{"compound": "monoclinic ferric arsenate", "method": "DFT-r2SCAN", "calculated band gap [eV]": 2.2}
{"compound": "Pr2 S7 Si2", "space_group": "P2_1/c", "method": "DFT-HSE06", "remark": "4f levels left out", "calculated band gap [eV]": 3.3}
{"compound": "Cr1 Mn2 O6 Sb1", "space_group": "R32", "method": "r2SCAN+U", "calculated band gap [eV]": 0.8}
{"compound": "Al4 Sb2 Se1 Te2", "space_group": "Cc", "method": "DFT-HSE06", "calculated band gap [eV]": 2.0}
{"compound": "Cs1 Cu1 Hg1 S4 Si1", "space_group": "I2_12_12_1", "method": "DFT-HSE06", "calculated band gap [eV]": 3.4}
{"compound": "Fe2 Os1 Rh1", "space_group": "Fm-3m", "method": "DFT-r2SCAN", "calculated band gap [eV]": 0.0}
{"compound": "In3 Lu1 O6", "space_group": "I2_12_12_1", "method": "DFT-HSE06", "calculated band gap [eV]": 3.1}
{"compound": "Al1 Ca1 O6 Pb1 Ta1", "space_group": "R3", "method": "G0W0 with spin-orbit coupling", "calculated band gap [eV]": 4.8}